Relaxed structures from a DFT study of Al on Hf's site next to In on Hf's site in HfO2 (P21/c)

They can include metastable forms, forms that only their symmetry keeps from distorting, and reference structures, such as a clean host or a free molecule. Many lattices were held, and may come from another functional. Learned potentials proposed many of the starting structures, and made any amorphous part.

A supercell with the defect (1 Al, 46 Hf, 1 In and 96 O atoms, charge -1, net moment 1 μB), relaxed in HSE06:
144
Lattice="-4.2489 10.3633 -5.2169 4.2489 10.3633 5.2169 11.0918 -5.1816 -5.2374" pbc="T T T"
Al 7.78 5.148 -8.688
O 6.166 6.439 -7.99
O 6.707 3.856 -7.73
O 6.646 8.996 -7.727
O 8.455 5.997 -7.085
O 8.478 0.881 -7.047
O 3.366 6.053 -7.035
O 8.482 11.234 -7.038
Hf 5.101 4.985 -6.78
Hf 5.083 10.133 -6.758
Hf 7.318 7.506 -6.365
Hf 7.309 2.373 -6.308
Hf 2.185 7.552 -6.301
O 8.989 -1.683 -6.014
O 3.913 3.464 -6.03
O 9.022 3.457 -6.015
O 3.899 8.641 -6.02
O 9.02 8.618 -6.035
O -1.21 8.654 -6.011
O 10.717 -3.758 -5.527
O 10.844 1.268 -5.357
O 5.738 6.441 -5.354
O 0.632 11.576 -5.351
O 5.742 1.251 -5.344
O 0.623 6.434 -5.336
O 10.848 6.439 -5.35
O 5.741 11.621 -5.349
O 10.857 11.643 -5.348
O 6.218 3.925 -5.122
O 1.103 9.09 -5.101
O 6.214 9.106 -5.12
O 8.05 6.873 -4.454
O -2.735 11.78 -4.476
O 8.052 1.707 -4.426
O 2.941 6.888 -4.422
O 2.933 12.081 -4.428
O 8.059 12.081 -4.437
Hf 4.65 2.804 -4.154
Hf 9.752 7.979 -4.151
Hf 9.792 13.206 -4.153
Hf 9.807 -2.413 -4.131
Hf 9.771 2.798 -4.146
Hf -0.488 8.01 -4.124
Hf 4.658 7.988 -4.147
In -0.47 13.133 -4.138
Hf 4.646 13.173 -4.149
Hf 6.884 0.202 -3.697
Hf 11.999 0.197 -3.711
Hf 1.752 5.402 -3.698
Hf 6.87 5.391 -3.706
Hf 11.988 5.398 -3.711
Hf 1.752 10.582 -3.704
Hf 6.877 10.584 -3.719
Hf 11.974 10.584 -3.706
Hf 6.875 15.761 -3.702
O 8.591 -0.894 -3.411
O 3.453 4.283 -3.398
O 8.585 4.299 -3.417
O -1.684 9.467 -3.386
O 3.469 9.486 -3.419
O 8.583 9.483 -3.423
O 8.574 14.65 -3.408
O 3.475 14.678 -3.418
O 5.311 1.328 -2.74
O 10.424 1.319 -2.737
O 0.19 6.522 -2.727
O 5.301 6.503 -2.732
O 10.419 6.51 -2.739
O 0.181 11.689 -2.715
O 5.307 11.696 -2.747
O 10.414 11.712 -2.733
O 5.306 16.876 -2.733
O 5.779 -1.343 -2.501
O 0.642 3.848 -2.517
O 5.775 3.839 -2.518
O 10.899 3.84 -2.509
O 0.657 9.035 -2.497
O 5.778 9.022 -2.506
O 10.888 9.031 -2.5
O 5.778 14.211 -2.507
O 0.724 14.266 -2.432
O 2.519 0.885 -1.846
O 7.616 0.863 -1.814
O 2.49 6.042 -1.807
O 7.619 6.056 -1.829
O 12.729 6.055 -1.831
O 2.494 11.242 -1.821
O 7.613 11.233 -1.829
O 2.509 16.451 -1.818
Hf 4.216 -0.223 -1.538
Hf 4.201 4.934 -1.515
Hf -0.908 4.964 -1.514
Hf 9.334 4.96 -1.541
Hf -0.907 10.147 -1.53
Hf 4.211 10.146 -1.542
Hf 9.326 10.144 -1.537
Hf -0.897 15.313 -1.523
Hf 4.21 15.338 -1.537
Hf 1.298 2.361 -1.155
Hf 6.43 2.376 -1.09
Hf 11.561 2.364 -1.096
Hf 6.429 7.542 -1.093
Hf 1.318 7.554 -1.086
Hf 11.563 7.56 -1.088
Hf 1.315 12.749 -1.092
Hf 6.446 12.742 -1.106
Hf 1.328 17.933 -1.074
O 2.987 3.43 -0.794
O 8.161 3.456 -0.818
O 13.282 3.46 -0.82
O 3.033 8.648 -0.805
O 8.144 8.643 -0.815
O 3.04 13.834 -0.805
O 4.854 6.436 -0.122
O 9.984 6.435 -0.127
O 4.877 11.62 -0.147
O 0.237 3.949 0.107
O 5.394 3.944 0.068
O 10.468 3.926 0.101
O 0.242 9.106 0.12
O 5.343 9.1 0.107
O 10.451 9.101 0.107
O 0.22 14.291 0.136
O 5.353 14.288 0.102
O 0.217 19.595 0.19
O 2.066 6.895 0.795
O 7.175 6.888 0.781
O 12.297 6.893 0.788
O 2.069 12.079 0.791
O 7.189 12.07 0.77
O 2.064 17.26 0.799
Hf 3.778 7.984 1.083
Hf 8.89 7.977 1.068
Hf 3.777 13.177 1.062
Hf 5.984 5.381 1.519
Hf 6.014 10.575 1.497
O 2.61 9.486 1.815
O 7.718 9.475 1.795
O 2.592 14.667 1.81
O 2.576 4.287 1.856
O 4.459 11.687 2.436
O 4.432 6.525 2.492
O 4.92 9.032 2.735
Hf 3.362 10.14 3.707
